formula & symmetry & method & result \\
\hline
Zr2CN & R-3m & r2SCAN & unscreened free-carrier plasma energy ħω_p 6.55 eV; smallest eigenvalue of the unscreened plasma frequency tensor 6.38 eV; lowest plasmon frequency 15.28 eV; localized surface plasmon resonance quality factor −ε$_{1}$/ε$_{2}$ at 633 nm 0.45; absorptance averaged over the solar spectrum in the opaque limit 42 %; luminous transmittance of a 10 nm thick film 71 % \\
Ta2NiRu & I4/mmm & r2SCAN & unscreened free-carrier plasma energy ħω_p 5.64 eV; smallest eigenvalue of the unscreened plasma frequency tensor 4.22 eV; lowest plasmon frequency 16.05 eV; absorptance averaged over the solar spectrum in the opaque limit 36 %; luminous transmittance of a 10 nm thick film 15 %; width of the hyperbolic region 0.00 eV \\